Simulation summary

At the harmonic transition-state theory on r2SCAN+rVV10//rev-vdW-DF2 level, the reaction (MeCp)* → cyclo[C(CH2)CHCHCHCH]* + H* on Ir(211) (remark: the same calculation in rev-vdW-DF2 missed its lab check on barriers) shows a 200 °C forward rate constant, log10(k/s⁻¹) of 7.7, a 300 °C forward rate constant, log10(k/s⁻¹) of 8.7, a 400 °C forward rate constant, log10(k/s⁻¹) of 9.5 and a log10 of the site-normalized backward rate constant in s⁻¹ at unit coverages, 300 °C of 2.3.
At the harmonic transition-state theory on rev-vdW-DF2 level, the reaction Mo(cyclo[CCHCHCHCH])(Cp)* → Mo(Cp)* + cyclo[CCHCHCHCH]* on Mo(110) (remark: this method missed its lab check on barriers) shows a 200 °C forward rate constant, log10(k/s⁻¹) of 2.0, a 300 °C forward rate constant, log10(k/s⁻¹) of 3.8, a 400 °C forward rate constant, log10(k/s⁻¹) of 5.1 and a log10 of the site-normalized backward rate constant in s⁻¹ at unit coverages, 300 °C of 5.7.
According to harmonic transition-state theory on rev-vdW-DF2, the surface reaction CH3C(C)CC(CH)CH2* + O* ⟶ CH2C(C)CC(CH)CH2* + OH* on the Ru(10-15) slab (remark: this method missed its lab check on barriers) has a log10 of the forward rate constant in s⁻¹ at 200 °C, per site at unit coverages of 1.8, a log10 of the forward rate constant in s⁻¹ at 300 °C, per site at unit coverages of 3.6, a log10 of the forward rate constant in s⁻¹ at 400 °C, per site at unit coverages of 4.9 and a log10 of the site-normalized backward rate constant in s⁻¹ at unit coverages, 300 °C of 4.3.
At the harmonic transition-state theory on r2SCAN+rVV10//rev-vdW-DF2 level, the reaction CHCHCH* + O* → CHCHC* + OH* on Rh(211) (remark: the same calculation in rev-vdW-DF2 missed its lab check on barriers; the slab's lower magnetic state isn't used) shows a log10 of the forward rate constant in s⁻¹ at 200 °C, per site at unit coverages of 2.1, a log10 of the forward rate constant in s⁻¹ at 300 °C, per site at unit coverages of 4.0, a log10 of the forward rate constant in s⁻¹ at 400 °C, per site at unit coverages of 5.3 and a log10 of the site-normalized backward rate constant in s⁻¹ at unit coverages, 300 °C of -2.5.
According to harmonic transition-state theory on optB88-vdW//rev-vdW-DF2, the dissociation of adsorbed SiH2CH2CHCH2 into adsorbed CH2CHCH2 and SiH2 on the Si-terminated CoSi2(111) surface (remark: the same calculation in rev-vdW-DF2 missed its lab check on barriers) has a 200 °C forward rate constant, log10(k/s⁻¹) of 11.0, a 300 °C forward rate constant, log10(k/s⁻¹) of 11.5, a 400 °C forward rate constant, log10(k/s⁻¹) of 11.9 and a log10 of the site-normalized backward rate constant in s⁻¹ at unit coverages, 300 °C of 10.7.
According to harmonic transition-state theory on RPBE//rev-vdW-DF2, the reaction Rh(acac)* → Rh(CH3C(O)CC(CH3)O)* + H* on Al/Rh-terminated RhAl(110) (acac: acetylacetonate) has a 200 °C forward rate constant, log10(k/s⁻¹) of 7.8, a 300 °C forward rate constant, log10(k/s⁻¹) of 8.7, a 400 °C forward rate constant, log10(k/s⁻¹) of 9.4 and a log10 of the site-normalized backward rate constant in s⁻¹ at unit coverages, 300 °C of 7.5.
According to harmonic transition-state theory on rev-vdW-DF2, CoF2(a) → CoF(a) + F(a) on CoSi(100)-Co/Si (remark: this method missed its lab check on barriers; no saddle, as the path falls straight to the products) has a 200 °C forward rate constant, log10(k/s⁻¹) of 12.6, a 300 °C forward rate constant, log10(k/s⁻¹) of 12.6, a 400 °C forward rate constant, log10(k/s⁻¹) of 12.6 and a log10 of the site-normalized backward rate constant in s⁻¹ at unit coverages, 300 °C of 7.9.
At the harmonic transition-state theory on RPBE//rev-vdW-DF2 level, the CH3C(CH2)NC(CH3)NCCH2* → CH2C(CH2)NC(CH3)NCCH2* + H* step on the Ni-terminated δ-Ni2Si(100) slab (axes b < a < c) shows a 200 °C forward rate constant, log10(k/s⁻¹) of 4.7, a 300 °C forward rate constant, log10(k/s⁻¹) of 6.1, a 400 °C forward rate constant, log10(k/s⁻¹) of 7.1, a log10 of the site-normalized backward rate constant in s⁻¹ at unit coverages, 300 °C of 8.5 and a log10 γ at 300 °C, γ = reaction probability per gas-surface collision of -3.3.
According to harmonic transition-state theory on optB88-vdW//rev-vdW-DF2, the reaction CH3C* → CH2C* + H* on Si-terminated Mo5Si3(110) (remark: the same calculation in rev-vdW-DF2 missed its lab check on barriers) has a 200 °C forward rate constant, log10(k/s⁻¹) of 6.7, a 300 °C forward rate constant, log10(k/s⁻¹) of 7.7, a 400 °C forward rate constant, log10(k/s⁻¹) of 8.4 and a log10 of the site-normalized backward rate constant in s⁻¹ at unit coverages, 300 °C of 8.0.
At the harmonic transition-state theory on RPBE//rev-vdW-DF2 level, the reaction Ti(CH3NCH2)(N(CH3)2)3* → Ti(N(CH3)2)3* + CH3NCH2* on Si-terminated C54-TiSi2(111) (remark: the surface itself rearranges) shows a 200 °C forward rate constant, log10(k/s⁻¹) of 0.6, a 300 °C forward rate constant, log10(k/s⁻¹) of 2.7, a 400 °C forward rate constant, log10(k/s⁻¹) of 4.2 and a log10 of the site-normalized backward rate constant in s⁻¹ at unit coverages, 300 °C of -1.4.
According to harmonic transition-state theory on rev-vdW-DF2, the elementary step CHNH* → HCN* + H* on the Ru/Si-terminated (110) surface of RuSi in the CsCl structure type (remark: this method missed its lab check on barriers) has a 200 °C forward rate constant, log10(k/s⁻¹) of -0.5, a 300 °C forward rate constant, log10(k/s⁻¹) of 1.8, a 400 °C forward rate constant, log10(k/s⁻¹) of 3.4 and a log10 of the site-normalized backward rate constant in s⁻¹ at unit coverages, 300 °C of 4.1.
According to harmonic transition-state theory on RPBE//rev-vdW-DF2, Cl atom transfer from adsorbed SiClF to the Si-terminated NiSi2(111) surface, leaving SiF* has a 200 °C forward rate constant, log10(k/s⁻¹) of 9.2, a 300 °C forward rate constant, log10(k/s⁻¹) of 9.8, a 400 °C forward rate constant, log10(k/s⁻¹) of 10.2 and a log10 of the site-normalized backward rate constant in s⁻¹ at unit coverages, 300 °C of 9.0.
According to harmonic transition-state theory on rev-vdW-DF2, Pt(CH3)2(CO) dissociation into Pt(CH3)2 and CO on the Si-terminated (011) surface of PtSi (lattice axes b < a < c) (remark: this method missed its lab check on barriers) has a 200 °C forward rate constant, log10(k/s⁻¹) of 9.1, a 300 °C forward rate constant, log10(k/s⁻¹) of 9.7 and a 400 °C forward rate constant, log10(k/s⁻¹) of 10.2.
At the harmonic transition-state theory on RPBE//rev-vdW-DF2 level, the reaction Ta((CH3)3CN)(N(CH3)2)3(NH)* → Ta((CH3)3CN)(HN(CH3)2)(N(CH3)2)2N* on N-terminated ε-TaN(10-11) shows a 200 °C forward rate constant, log10(k/s⁻¹) of -1.3, a 300 °C forward rate constant, log10(k/s⁻¹) of 1.1, a 400 °C forward rate constant, log10(k/s⁻¹) of 2.7 and a log10 k_r (s⁻¹) for the reverse reaction at 300 °C of 0.5.
According to harmonic transition-state theory on optB88-vdW//rev-vdW-DF2, the reaction Ir(acac)2* + H* → Ir(acac)* + Hacac* on Si-terminated IrSi(011) (axes b < a < c) (Hacac: acetylacetone (enol), acac: acetylacetonate) (remark: the same calculation in rev-vdW-DF2 missed its lab check on barriers; a much lower path may exist; only an estimate, as no saddle converged) has a log10 of the forward rate constant in s⁻¹ at 200 °C, per site at unit coverages of -7.2, a log10 of the forward rate constant in s⁻¹ at 300 °C, per site at unit coverages of -3.9, a log10 of the forward rate constant in s⁻¹ at 400 °C, per site at unit coverages of -1.5 and a log10 of the site-normalized backward rate constant in s⁻¹ at unit coverages, 300 °C of -0.8.
At the harmonic transition-state theory on optB88-vdW//rev-vdW-DF2 level, the cleavage of surface-bound SiN into adsorbed N and Si atoms on the Ni/Si-terminated (111) facet of NiSi (remark: the same calculation in rev-vdW-DF2 missed its lab check on barriers) shows a 200 °C forward rate constant, log10(k/s⁻¹) of 4.3, a 300 °C forward rate constant, log10(k/s⁻¹) of 5.8 and a 400 °C forward rate constant, log10(k/s⁻¹) of 6.9.
At the harmonic transition-state theory on optB88-vdW//rev-vdW-DF2 level, the reaction Ni(Cp)* → Ni(cyclo[CCHCHCHCH])* + H* on Ni(111) (remark: the same calculation in rev-vdW-DF2 missed its lab check on barriers; the barrier may be too low, as DFT didn't follow the whole path) shows a 200 °C forward rate constant, log10(k/s⁻¹) of 6.2, a 300 °C forward rate constant, log10(k/s⁻¹) of 7.2, a 400 °C forward rate constant, log10(k/s⁻¹) of 7.9 and a log10 of the site-normalized backward rate constant in s⁻¹ at unit coverages, 300 °C of 8.3.
According to harmonic transition-state theory on r2SCAN+rVV10//rev-vdW-DF2, the reaction Sc(MeCp)2* + H* → Sc(MeCp)* + MeCpH* on Al/Sc-terminated Al3Sc(111) (MeCpH: 1-methylcyclopentadiene) (remark: the same calculation in rev-vdW-DF2 missed its lab check on barriers; the surface itself rearranges; only an estimate, as no saddle converged) has a log10 of the forward rate constant in s⁻¹ at 200 °C, per site at unit coverages of -4.9, a log10 of the forward rate constant in s⁻¹ at 300 °C, per site at unit coverages of -1.9, a log10 of the forward rate constant in s⁻¹ at 400 °C, per site at unit coverages of 0.2 and a log10 of the site-normalized backward rate constant in s⁻¹ at unit coverages, 300 °C of 4.7.
According to harmonic transition-state theory on RPBE//rev-vdW-DF2, CH3CH2CH2* dissociation to CH3CHCH2* and H* on the Mo/N termination of β-Mo2N(001) has a 200 °C forward rate constant, log10(k/s⁻¹) of 7.5, a 300 °C forward rate constant, log10(k/s⁻¹) of 8.4, a 400 °C forward rate constant, log10(k/s⁻¹) of 9.1 and a log10 of the site-normalized backward rate constant in s⁻¹ at unit coverages, 300 °C of 9.1.
According to harmonic transition-state theory on optB88-vdW//rev-vdW-DF2, CH3Br(ads) → CH3(ads) + Br(ads) on Si-terminated tetragonal MoSi2(112) (remark: the same calculation in rev-vdW-DF2 missed its lab check on barriers) has a 200 °C forward rate constant, log10(k/s⁻¹) of 6.9, a 300 °C forward rate constant, log10(k/s⁻¹) of 7.8, a 400 °C forward rate constant, log10(k/s⁻¹) of 8.4, a log10 of the site-normalized backward rate constant in s⁻¹ at unit coverages, 300 °C of -11.6 and a log10 γ at 300 °C, γ = reaction probability per gas-surface collision of -3.1.
At the harmonic transition-state theory on r2SCAN+rVV10//rev-vdW-DF2 level, the bond scission of adsorbed CH3C(CH3)(O)N that gives CH3C(CH3)N* and O* on copper (111) (remark: the same calculation in rev-vdW-DF2 missed its lab check on barriers) shows a 200 °C forward rate constant, log10(k/s⁻¹) of 11.5, a 300 °C forward rate constant, log10(k/s⁻¹) of 11.8, a 400 °C forward rate constant, log10(k/s⁻¹) of 12.0 and a log10 of the site-normalized backward rate constant in s⁻¹ at unit coverages, 300 °C of 4.1.
At the harmonic transition-state theory on RPBE//rev-vdW-DF2 level, the dissociation of adsorbed SiI3OH into adsorbed SiI3 and OH on the Si-terminated Mo3Si(110) surface (remark: DFT didn't follow the whole path) shows a 200 °C forward rate constant, log10(k/s⁻¹) of -1.2, a 300 °C forward rate constant, log10(k/s⁻¹) of 1.3, a 400 °C forward rate constant, log10(k/s⁻¹) of 3.0, a log10 of the site-normalized backward rate constant in s⁻¹ at unit coverages, 300 °C of -1.6 and a log10 γ at 300 °C, γ = reaction probability per gas-surface collision of -10.8.
At the harmonic transition-state theory on optB88-vdW//rev-vdW-DF2 level, the elementary step AlH3Cl* + TaCl4* → TaHCl4* + AlH2Cl* on Al-terminated Al3Ta(110) (remark: the same calculation in rev-vdW-DF2 missed its lab check on barriers; the program warned about an electronic state; a lower path, on which other bonds change too, may exist) shows a log10 of the forward rate constant in s⁻¹ at 200 °C, per site at unit coverages of 3.5, a log10 of the forward rate constant in s⁻¹ at 300 °C, per site at unit coverages of 5.2 and a log10 of the forward rate constant in s⁻¹ at 400 °C, per site at unit coverages of 6.4.
At the harmonic transition-state theory on optB88-vdW//rev-vdW-DF2 level, the reaction Ti(N(CH3)2)N* → TiN* + N(CH3)2* on N/Ti-terminated TiN(100) (remark: the same calculation in rev-vdW-DF2 missed its lab check on barriers) shows a 200 °C forward rate constant, log10(k/s⁻¹) of -6.4, a 300 °C forward rate constant, log10(k/s⁻¹) of -3.0, a 400 °C forward rate constant, log10(k/s⁻¹) of -0.6 and a log10 of the site-normalized backward rate constant in s⁻¹ at unit coverages, 300 °C of 6.7.
At the harmonic transition-state theory on optB88-vdW//rev-vdW-DF2 level, SiHN(CH3)2* → SiN(CH3)2* + H* on Si-terminated TiSi(210) (b < c < a) (remark: the same calculation in rev-vdW-DF2 missed its lab check on barriers) shows a 200 °C forward rate constant, log10(k/s⁻¹) of 7.8, a 300 °C forward rate constant, log10(k/s⁻¹) of 8.8, a 400 °C forward rate constant, log10(k/s⁻¹) of 9.5 and a log10 of the site-normalized backward rate constant in s⁻¹ at unit coverages, 300 °C of 10.3.
At the harmonic transition-state theory on rev-vdW-DF2 level, the bond scission of adsorbed CH3OH that gives CH2OH* and H* on tungsten (110) (remark: this method missed its lab check on barriers) shows a 200 °C forward rate constant, log10(k/s⁻¹) of 5.8, a 300 °C forward rate constant, log10(k/s⁻¹) of 6.8, a 400 °C forward rate constant, log10(k/s⁻¹) of 7.6, a log10 of the site-normalized backward rate constant in s⁻¹ at unit coverages, 300 °C of 1.3 and a log10 γ at 300 °C, γ = reaction probability per gas-surface collision of -1.9.
At the harmonic transition-state theory on r2SCAN+rVV10//rev-vdW-DF2 level, the reaction Ir(CH3NC(CH3)NCH2)(CO)2* → Ir(CO)2* + CH3NC(CH3)NCH2* on Al/Ir-terminated IrAl(110) (remark: the same calculation in rev-vdW-DF2 missed its lab check on barriers) shows a 200 °C forward rate constant, log10(k/s⁻¹) of 6.5, a 300 °C forward rate constant, log10(k/s⁻¹) of 7.5, a 400 °C forward rate constant, log10(k/s⁻¹) of 8.2 and a log10 of the site-normalized backward rate constant in s⁻¹ at unit coverages, 300 °C of 0.8.
At the harmonic transition-state theory on optB88-vdW//rev-vdW-DF2 level, the reaction AlHF* → AlF* + H* on Al/Ni-terminated NiAl(110) (remark: the same calculation in rev-vdW-DF2 missed its lab check on barriers) shows a 200 °C forward rate constant, log10(k/s⁻¹) of 12.6, a 300 °C forward rate constant, log10(k/s⁻¹) of 12.7, a 400 °C forward rate constant, log10(k/s⁻¹) of 12.8 and a log10 of the site-normalized backward rate constant in s⁻¹ at unit coverages, 300 °C of 11.3.
According to harmonic transition-state theory on rev-vdW-DF2, the reaction Ti(CH3)(Cp)* → Ti(Cp)* + CH3* on Al-terminated Al3Ti(110) (remark: this method missed its lab check on barriers) has a 200 °C forward rate constant, log10(k/s⁻¹) of 9.5, a 300 °C forward rate constant, log10(k/s⁻¹) of 10.1, a 400 °C forward rate constant, log10(k/s⁻¹) of 10.5 and a log10 of the site-normalized backward rate constant in s⁻¹ at unit coverages, 300 °C of 7.6.